DFT results

[r²SCAN+rVV10] HgBeTe2 (space group P-42c), (001) facet: surface energy = 0.4 J/m2
[r2SCAN] La4Pd3Cu (space group Pmm2), (001) surface: surface energy = 0.7 J/m2